crystal, symmetry, system, theory, result
cubic PtAlSn intermetallic, F-43m, -, r2SCAN+rVV10, "density of states within about 0.2 eV of the Fermi level 0.316 states/eV per atom; mean Fermi velocity 10.47 10⁵ m/s; Drude plasma energy (mean over directions) 7.255 eV; resistivity times mean free path, ρλ (mean over directions) 10.71 10⁻¹⁶ Ω m²"
orthorhombic Nb2Pd3 intermetallic, Immm, -, LDA, density of states within about 0.2 eV of the Fermi level 0.723 states/eV per atom
orthorhombic barium manganese oxide BaMnO2, Cmcm, -, PBEsol, density of states within about 0.2 eV of the Fermi level 0.282 states/eV per atom; spin polarisation near the Fermi level -36.45 %; shear modulus (Hill average) 40.15 GPa; Young's modulus (Hill average) 103.6 GPa; largest spin moment on one atom 3.055 μB; Poisson's ratio (Hill average) 0.290
monoclinic tantalum selenide Ta2Se3, P21/m, (100)-plane biaxial strain: -2.4%, mBEEF, density of states within about 0.2 eV of the Fermi level 0.355 states/eV per atom
IrO2, P42/mnm, "-3.6% biaxial strain in the (110) plane, other dimensions held", HSE06, density of states within about 0.2 eV of the Fermi level 0.338 states/eV per atom
Zr4Ge2CN, P-3m1, on the lattice of Zr4Sn2CN, WC, density of states within about 0.2 eV of the Fermi level 0.407 states/eV per atom
tetragonal PdNiAgSn intermetallic, I-4m2, constrained to the PdNiCuSn lattice, PBEsol, density of states within about 0.2 eV of the Fermi level 0.446 states/eV per atom; mean Fermi velocity 6.585 10⁵ m/s; largest spin moment on one atom 0.000 μB; Drude plasma energy (mean over directions) 6.824 eV; Drude plasma energy (in the basal plane) 6.088 eV; Drude plasma energy (along c) 8.098 eV
monoclinic calcium hafnium vanadium antimonide Ca2HfVSb4, P2/m, -, r2SCAN+SOC, "density of states within about 0.2 eV of the Fermi level 0.450 states/eV per atom; largest spin moment on one atom 2.088 μB; largest orbital moment on one atom, in size 0.034 μB"
FePt2Ni, P4/mmm, -, WC, density of states within about 0.2 eV of the Fermi level 0.876 states/eV per atom; mean Fermi velocity 3.437 10⁵ m/s; spin polarisation near the Fermi level -55.62 %; largest spin moment on one atom 3.058 μB
rhombohedral Y2SbSe, R-3m, -, mBEEF, density of states within about 0.2 eV of the Fermi level 0.358 states/eV per atom; mean Fermi velocity 6.947 10⁵ m/s
orthorhombic CaLiAuAl intermetallic, Cmc21, constrained to the CaMgAuAl lattice, r²SCAN, density of states within about 0.2 eV of the Fermi level 0.428 states/eV per atom
orthorhombic NbMo2Al intermetallic, Ama2, -, HSE06, density of states within about 0.2 eV of the Fermi level 0.493 states/eV per atom